DFT results

[ωB97M-V//ωB97X-D3(BJ)] gas-phase dissociation Mo(NtBu)2(OH)⁺ → Mo(NtBu)2 + OH⁺ (remark: not checked against measurements; a ground state's spin is unsure): dissociation energy (T = 0 K) = 10.70 eV
[ωB97M-V//ωB97X-D3(BJ)] gas-phase dissociation SiMe(SiH3)⁺ → Si(SiH3)⁺ + CH3 (remark: not checked against measurements): dissociation energy (T = 0 K) = 2.94 eV
[ωB97M-V//ωB97X-D3(BJ)] gas-phase dissociation Al(iPr)Cl2⁺ → AlCl2 + iPr⁺ (remark: not checked against measurements): dissociation energy (T = 0 K) = 1.43 eV
[ωB97M-V//ωB97X-D3(BJ)] gas-phase dissociation AlMe2I⁻ → AlMe2 + I⁻ (remark: not checked against measurements): dissociation energy (T = 0 K) = 1.33 eV
[ωB97M-V//ωB97X-D3(BJ)] gas-phase dissociation ZnHPh⁺ → ZnPh + H⁺ (remark: not checked against measurements): dissociation energy (T = 0 K) = 8.11 eV
[ωB97M-V//ωB97X-D3(BJ)] gas-phase dissociation Si(OEt)⁻ → Si⁻ + OEt (remark: not checked against measurements; a structure keeps a stray imaginary mode): dissociation energy (T = 0 K) = 3.59 eV
[ωB97M-V//ωB97X-D3(BJ)] I⁻ + SiH₂F dissociation channel of isolated SiH₂FI⁻ (remark: not checked against measurements): dissociation energy (T = 0 K) = 0.77 eV
[ωB97M-V//ωB97X-D3(BJ)] gas-phase dissociation IrCp⁺ → Ir + Cp⁺ (remark: not checked against measurements; includes a large, rough spin-orbit shift): dissociation energy (T = 0 K) = 4.82 eV
[ωB97M-V//ωB97X-D3(BJ)] bond cleavage in gaseous HfH₂Cl⁻ yielding HfH₂⁻ and a neutral Cl atom (remark: not checked against measurements; spin-contaminated): dissociation energy (T = 0 K) = 5.64 eV
[ωB97M-V//ωB97X-D3(BJ)] gas-phase dissociation TaCl4(NEt2)⁻ → TaCl3(NEt2) + Cl⁻ (remark: not checked against measurements): dissociation energy (T = 0 K) = 2.24 eV
[ωB97M-V//ωB97X-D3(BJ)] unimolecular decomposition P(SiH₃)₃⁻ → SiH₃ + P(SiH₃)₂⁻ in vacuum (remark: not checked against measurements; the ion is at best metastable): dissociation energy (T = 0 K) = 0.72 eV
[ωB97M-V//ωB97X-D3(BJ)] gas-phase unimolecular decomposition of the Fe(CO)(NO) cation to the Fe(CO) cation and neutral NO (remark: not checked against measurements; unsure, as CCSD(T) disagrees; a ground state's spin is unsure; spin-contaminated): dissociation energy (T = 0 K) = 1.47 eV